{"formula": "TiNb2Ru4Al", "sg": "No. 166", "xc": "PET-OMat-S (machine-learned potential)", "compression modulus [GPa]": 213}
{"formula": "InAl3PAs3", "sg": "No. 25", "case": "-2.4% [001] uniaxial strain", "xc": "GFN1-xTB (tight binding)", "energy difference ΔE with respect to the unstrained lattice [meV per atom]": 1.379, "applied uniaxial stress (σ > 0 for tension) [GPa]": -0.754}